First-principles data

Crystal & Symmetry & Method & Crystal density [g cm⁻³] & ⟨d$_{NN}$⟩ [angstrom] & Cell parameter a [angstrom] & Unit-cell parameter b [angstrom] & Cell length c [angstrom] & Cu-site bond length averaged over the 4 nearest neighbours [angstrom] \\
\hline
Cu2HgGeTeSSe2 & P1 & PBEsol & 6.449 & 2.376 & 5.767 & 5.777 & 6.848 & 2.399 \\